Simulation summary

ordered Hf0.5Zr0.5O2 (Pc), substitutional lanthanum on the zirconium site next to substitutional carbon on the oxygen site, alloy with ordered site occupancies, energetically preferred defect structure taken separately for each charge | HSE06 (remark: the supercell may bias an open shell's anisotropy; not checked against measurements) | lowest principal value of the elastic dipole (positive if it expands the crystal) (charge 0) 15.4 eV | middle principal value of the elastic dipole (positive if it expands the crystal) (charge 0) 21.7 eV | highest principal value of the elastic dipole (positive if it expands the crystal) (charge 0) 26.3 eV
gallium arsenide, rhodium in an interstitial position, most stable geometry for each charge state | r2SCAN | lowest principal value of the elastic dipole (positive if it expands the crystal) (charge -1, Fermi level at the valence band top) 5.0 eV | middle principal value of the elastic dipole (positive if it expands the crystal) (charge -1, Fermi level at the valence band top) 5.0 eV | highest principal value of the elastic dipole (positive if it expands the crystal) (charge -1, Fermi level at the valence band top) 5.6 eV